| crystal | symmetry | system | theory | remark | result |
|---|---|---|---|---|---|
| Ba₃Ge₂Te₆ | I4/mmm, No. 139 | neutral V_Te (6-fold site), 33-atom cell, from the pure elements | MACE-MPA-0 (machine-learned potential) | - | formation energy 0.4 eV |
| HfNi2Si2 | I4/mmm | Ru substituting for Hf, 1 in 5 | optPBE-vdW | - | substitution energy 2.8 eV |
| ruthenium diselenide (RuSe₂) | C2/m, No. 12 | two-dimensional crystal, 2 layers | HSE06+D3(BJ) | doubtful: this k-mesh is coarse for a metal | ionization potential 5.5 eV |
| HfLa₂O₆Sr | R3, No. 146 | P_O (next to 1 Hf, 2 La and 1 Sr), 1 in 18 | SevenNet-0 (machine-learned potential) | - | substitution energy 5.6 eV |
| Cs2RbAsF6 | Fm-3m | - | HISS+SOC | - | theoretical electronic band gap 6.4 eV |
| In₂LaRh | Cmcm, No. 63 | (001)-oriented surface, 11.9 Å film | r²SCAN | - | electronic DOS in a window of about ±0.2 eV centered on the Fermi energy 0.626 states/eV per atom |
| Fe₄Si₂Zr | P4₂/mnm, No. 136 | (001)-oriented surface, 9.2 Å film | MS-PBEl | - | electronic DOS in a window of about ±0.2 eV centered on the Fermi energy 0.712 states/eV per atom; spin polarization around the Fermi energy -23.07 %; maximum atom-resolved spin moment 2.726 Bohr magnetons |
| Al₆Ga₃Zn₂ | R-3m, No. 166 | neutral V_Ga (site 1 of 2), 44-atom cell, from the pure elements | r²SCAN | - | formation energy 0.1 eV |
| MoV₃ | Cmcm, No. 63 | (001)-oriented surface, 6.4 Å film | PET-OMat-S (machine-learned potential) | - | γ_surf 2.5 J m⁻² |
| Cr₄ScTa | F-43m, No. 216 | Mo_Ta, 12.5% Mo | r²SCAN | - | electronic DOS in a window of about ±0.4 eV centered on the Fermi energy 0.574 states/eV per atom |
| Ti2Pd2Ag | P4/mbm | (100) surface, 3.7 Å film | HISS | - | WF 4.0 eV |
| Mn₂Rh₃Si | Cmmm, No. 65 | (010)-oriented surface, 6.3 Å film | r2SCAN+SOC | - | WF 4.6 eV |
| I₂La₂Sn | P-3m1, No. 164 | two-dimensional crystal, 2 layers | HSE06+D3 | - | theoretical E_g^dir 0.746 eV |
| B₂Rh₅Sc₂Ti | P4/mbm, No. 127 | Se_B, 1 in 8 | MACE-MPA-0 (machine-learned potential) | - | substitution energy 1.6 eV |
| LaNi₂O₄ | C2/c, No. 15 | Zr_La, 1 in 4 | r2SCAN+rVV10 | doubtful: it includes the strain energy of another functional's geometry | substitution energy -1.2 eV |
| Ag₄AuIn | C2/m, No. 12 | - | r²SCAN | - | theoretical electronic band gap 0.0 eV |
| Ca₂MgSr₂ | I4/mmm, No. 139 | (110)-oriented surface, 8.8 Å film | HSE06 | - | WF 2.7 eV |
| Ge₂Mn₂Y | I4/mmm, No. 139 | neutral Yᵢ, 25-atom cell | r²SCAN | - | largest atomic shift in the host crystal 1.187 angstrom |
| O₇Ru₂Sr₂ | I4₁/amd, No. 141 | N_O (next to 4 Sr), 1 in 28 | PBEsol | - | substitution energy 5.4 eV |
| Sb4TeSe5 | Cm | - | rev-vdW-DF2 | - | cell volume per atom 28 Å³ per atom |
| Ag₄BaLa₃ | P4/mmm, No. 123 | Mg_Ag, 1 in 16 | PET-OMat-S (machine-learned potential) | - | substitution energy 0.3 eV |
| As₂Ge₃Sb | C2/m, No. 12 | - | PET-OMat-S+D3(BJ) (machine-learned potential) | - | cell volume per atom 24 Å³ per atom |
| Fe₄Ir | I4/m, No. 87 | (110)-oriented surface, 13.7 Å film | PBEsol | - | electronic DOS in a window of about ±0.2 eV centered on the Fermi energy 1.052 states/eV per atom; spin polarization around the Fermi energy -5.54 %; maximum atom-resolved spin moment 2.918 Bohr magnetons |
| F₅PdRb₃ | P4/mbm, No. 127 | O_F (next to 4 Rb), 1 in 20 | r2SCAN+D3(BJ)-ATM | - | total magnetic moment per cell 1 Bohr magnetons; maximum atom-resolved spin moment 0.965 Bohr magnetons |
| ZrTi5C6 | P-3m1 | neutral Ti vacancy (site 3 of 3), 48-atom cell, from the pure elements | HSE06 | doubtful: it includes the strain energy of another functional's geometry | formation energy 10.6 eV |
| C₄Sc₂Ta₃ | C2/m, No. 12 | (001)-oriented surface, 20.6 Å film | HSE12 | - | theoretical electronic band gap 0.0 eV |
| Co₃Ru₂ | C2/m, No. 12 | (100)-oriented surface, 10.9 Å film | r²SCAN | - | theoretical electronic band gap 0.0 eV |
| Au₂Ti | I4/mmm, No. 139 | Cd_Au, 1 in 18 | r²SCAN | - | electronic DOS in a window of about ±0.4 eV centered on the Fermi energy 0.530 states/eV per atom; spin polarization around the Fermi energy 46.12 %; total magnetic moment per cell 5.587 Bohr magnetons; maximum atom-resolved spin moment 0.578 Bohr magnetons |
| Cu₂MgS₄Si | Pmn2₁, No. 31 | Pt_Cu, 6.25% Pt | PBEsol | - | total magnetic moment per cell 1 Bohr magnetons; maximum atom-resolved spin moment 0.266 Bohr magnetons |
| TiPdAu2 | Pmmn | (100) surface, 4.7 Å film | r²SCAN | - | theoretical electronic band gap 0.0 eV |
| As₄BrCa₈ClI₂ | P2/m, No. 10 | - | HSE06 | - | volumetric mass density 3.472 g/cm^3; mean NN distance 3.001 angstrom; unit-cell edge length a 7.539 angstrom; cell parameter along the b axis 4.353 angstrom; unit cell dimension c 14.64 angstrom; conventional unit cell angle β 99.88 deg |
| Al₅Mo | P6₃22, No. 182 | Cu_Mo, 1 in 8 | PBEsol | doubtful | substitution energy 2.0 eV |